- rhombohedral MnBi2Te4 (space group #166), 2D sheet, 2 layers: PBE+D3(BJ) (remark: not the ground state) highest spin magnetic moment among all atomic sites 4.250 Bohr magnetons
- aluminum (Al), (0001) thin film, about 12 Å thick, with Fe for the outermost Al: DFT-PBE mean nearest-neighbor separation 2.602 Å, distance between the outermost atomic planes 8.509 Å, separation between a replacement atom and the closest atom in the rest of the thin film 2.542 Å
- rhombohedral ordered Li3Sb0.5As0.5 (space group #166), V_{Li}[0] center (next to 1 As, 4 Li and 3 Sb), 32-atom cell, from the pure elements: AM05 E_f 1.06 eV
- tetragonal HfZrTi2N4 (space group #119), Bi_{Ti} center (site 2 of 2), 1 in 8: WC near-Fermi-level density of states (DOS, window half-width ≈ 0.4 eV) 0.392 states/eV per atom
- BeGeAs2 (space group R3m): RPBE (remark: doubtful) frequency of the lowest Γ-point optical mode (negative values denote imaginary frequencies) 76.04 cm-1
- trigonal GaAl5As6 (space group #156), H_{i}[0] center, 36-atom cell, from the pure elements: RPBE (remark: doubtful: it includes the strain energy of another functional's geometry) E_f 1.79 eV
- orthorhombic Sr2Cu3NiAs4 (space group #21): SevenNet-l3i5 (machine-learned potential) E_form -0.55 eV/atom
- tetragonal Na4MgTe2Br2 (space group #139): DFT (LDA) E_form -1.18 eV/atom